We ran GGA-PBEsol on rhombohedral Zr2Hf2C3N [R-3m] and found that its DOS within ~0.2 eV of EF is 0.155 states/eV per atom.
We ran r2SCAN+rVV10 on rhombohedral CuScSeTe [R3m] (at the lattice parameters of CuGaSeTe) and found that its DOS within ~0.2 eV of EF is 0.288 states/eV per atom.
When HfTa [Pm-3m] (-2.25% biaxial strain in the (001) plane, other dimensions held) is calculated with LDA (VWN), the DOS within ~0.2 eV of EF is 1.712 states/eV per atom and the average vF is 4.653 10⁵ m/s.
We ran r2SCAN+SOC on Nb5Pb [Cmmm] (-1% biaxial strain in the (010) plane) and found that its DOS within ~0.2 eV of EF is 0.767 states/eV per atom.
When tetragonal TaCo3Si5 [I-4m2] is calculated with r²SCAN, the DOS within ~0.2 eV of EF is 0.285 states/eV per atom, the arithmetic mean of the Voigt and Reuss shear moduli is 92.87 GPa, the Hill-averaged Young's modulus is 240.8 GPa, the elastic tensor component C11 is 335.9 GPa, the elastic tensor component C12 is 111.1 GPa and the elastic tensor component C13 is 145.9 GPa.
We ran SOGGA on cubic Ni7Si [Fm-3m] and found that its DOS within ~0.2 eV of EF is 1.296 states/eV per atom, its spin polarization ratio near the Fermi energy is -60.02 % and its largest atomic spin magnetic moment is 0.517 μB.
We ran r²SCAN on tetragonal Ta5MoSi4 [P4/m] and found that its DOS within ~0.2 eV of EF is 0.525 states/eV per atom.
When tetragonal Mo4CrMn3 [P4/mmm] (at the lattice parameters of V4CrMn3) is calculated with BEEF-vdW, the DOS within ~0.2 eV of EF is 1.103 states/eV per atom.